Simulation summary

HSE06+D3(BJ) predicts that a sheet of IrSF (space group P3m1) (4 layers) (remark: doubtful) has an electron affinity of 3.62 eV.
r²SCAN predicts that monoclinic S2Zr(100) surface (space group P2_1/m) (14.4 Å slab) has a surface energy of 0.24 J/m2.
r2SCAN+SOC predicts that the (100) surface of HfTaNb (space group I4mm) (8.4 Å film) (remark: doubtful: it includes the strain energy of another functional's geometry) has a surface energy of 2.20 J/m2.
HSEsol predicts that monoclinic Al8CoCu2(001) surface (space group C2/m) (9.9 Å slab) (remark: doubtful: it includes the strain energy of another functional's geometry) has a surface energy of 1.16 J/m2.
GGA-PBEsol gives a neutral vacancy on the palladium sublattice in rhombohedral Ba2PdSe (space group R-3m) (28-site supercell) (remark: doubtful: the moment doesn't fit the electron count, so bands are partly filled on this k-mesh) a net spin moment of the cell of 1 μB and a largest spin moment on one atom of 0.013 μB.
r²SCAN gives a neutral C interstitial in BaPd2P (space group I41/amd) (32-atom cell) a largest shift of a host atom of 0.990 Å.
r²SCAN gives the (10-10) surface of ScCuIn (space group P-62m) (12.7 Å film) a work function of 3.77 eV.
AM05 gives a substitutional indium impurity at the lead site in rhombohedral F6MgPb (space group R-3) (1/4 substitution) a net spin moment of the cell of 1 μB and a largest spin moment on one atom of 0.123 μB.
HSE predicts that a substitutional bismuth impurity at the selenium site in monoclinic CsGaSe2 (space group C2/c) (1/16 substitution) has a calculated widest gap near the Fermi level of 1.421 eV, a calculated gap between filled and empty levels of 1.421 eV, a net spin moment of the cell of 1 μB and a largest spin moment on one atom of 0.348 μB.
HSE gives a substitutional selenium impurity at the tellurium site (10-fold site) in orthorhombic La2STe2 (space group Cmc2_1) (1/12 substitution) a calculated widest gap near the Fermi level of 1.888 eV and a calculated gap between filled and empty levels of 1.888 eV.
DFT-LDA gives the (100) surface of Mg2HgZn2Te5 (space group Imm2) (8.9 Å film) an ionization energy of 5.57 eV.
rVV10 predicts that monoclinic PtS2SnTe2 (space group Pm) (remark: doubtful: it relaxed to a cell whose proportions differ from the given one's by over 8%) has an energy of formation of -0.30 eV/atom.
GGA-PBEsol predicts that orthorhombic Ge5Si7 (space group Pmm2) has a shear modulus (Hill average) of 57.52 GPa, a Young's modulus (Hill average) of 140.3 GPa, a Poisson's ratio (Hill average) of 0.220 and a Vickers hardness (empirical estimate) of 8.685 GPa.
r²SCAN gives a neutral Ta vacancy in Ta2MnSe4 (space group P-1) (28-atom cell) a density of states within about 0.4 eV of the Fermi level of 0.355 states/eV per atom, a net spin moment of the cell of 0.088 μB and a largest spin moment on one atom of 4.160 μB.
GGA-PBEsol predicts that Fe2Ga3 (space group P-3m1) (remark: without LO-TO splitting) has a top optical phonon of 301 cm-1.
GGA-PBEsol gives hexagonal YZr3(0001) surface (space group P6_3/mmc) (5.2 Å slab) a calculated band gap of 0.00 eV.
r2SCAN+rVV10 predicts that rhombohedral AsBa3Ca3P5 (space group R3) has a hole mass (harmonic mean over directions) of 0.723 m_e.
optPBE-vdW predicts that cubic CoMn2Sn(110) surface (space group F-43m) (8.4 Å slab) (remark: doubtful: the cells may be in different spin or electronic states, so their differences needn't come from the stated change) has a density of states within about 0.2 eV of the Fermi level of 0.773 states/eV per atom, a spin polarisation near the Fermi level of -23.51 % and a largest spin moment on one atom of 3.666 μB.
optB86b-vdW predicts that Mg6Sn5Bi (space group C2/m) has a density of states within about 0.4 eV of the Fermi level of 0.419 states/eV per atom.
r²SCAN predicts that a substitutional barium impurity at the potassium site in rhombohedral KRhSe2 (space group R-3m) (Ba doping level: 14.3%) has a lattice constant a of 3.897 Å, a lattice constant c of 20.95 Å, a mean distance from the doped site to its 6 nearest neighbours of 3.220 Å and a change in volume per atom of 0.311 %.
GAM gives a (100) film of Ca2Ir2In (about 10 Å thick (on the ordered crystal's own axes)) a work function of 3.02 eV.
HSE gives orthorhombic ordered Cd2Zr0.5Ti0.5O4 (space group P222_1) an onset of strong absorption (10 per μm) of 4.281 eV, a reflectance at 589 nm of 12.66 %, a refractive index at 589 nm of 2.104, an extinction coefficient at 589 nm of 0.000, a refractive index at 193 nm of 2.127 and an extinction coefficient at 193 nm of 0.895.
rev-vdW-DF2 predicts that tetragonal MoSiV2 (space group P4_2/mmc) (remark: doubtful: it includes the strain energy of another functional's geometry) has an energy of formation of -0.45 eV/atom.
HSE predicts that orthorhombic GeMgSr(100) surface (space group Pnma) (7.8 Å slab) (remark: doubtful: it includes the strain energy of another functional's geometry) has a surface energy of 0.99 J/m2.
r²SCAN predicts that a sheet of TaPtS2Se2 (space group Cm) (4 layers) (remark: doubtful) has a work function of 4.81 eV.
HSE predicts that Sb2Se3 (space group P21/m) has an energy of formation of -0.23 eV/atom. In the lab, Sb2Se3 (orthorhombic, Pnma) shows a formation enthalpy of -127.6 kJ/mol, or -0.2645 eV/atom (298 K).
HSE predicts that a substitutional boron impurity at the nitrogen site in orthorhombic AlNZr3 (space group Cmcm) (1/6 substitution) has a density of states within about 0.4 eV of the Fermi level of 0.438 states/eV per atom.
GGA-PBEsol gives hexagonal As2MnSc6(10-10) surface (space group P-62m) (12.5 Å slab) a work function of 3.05 eV.
r²SCAN gives tetragonal CoGa4Sc5(110) surface (space group P4/mmm) (4.5 Å slab) a mean distance to the nearest neighbour of 2.700 Å, a distance between the film's outermost nuclei of 2.818 Å and a shortest distance between two atoms of 2.355 Å.
EAM (force field) gives hexagonal MoNi3(10-10) surface (space group P6_3/mmc) (8.7 Å slab) a surface energy of 1.75 J/m2.
GGA-PBEsol predicts that the (0001) surface of Pt6Zn8Al (space group R-3) (10.3 Å film) has a work function of 4.32 eV.
WC gives a (010) film of Ru3Ga2Al (about 13 Å thick ({110} on the underlying cubic axes), with In for the outermost Ga) a work function of 4.24 eV.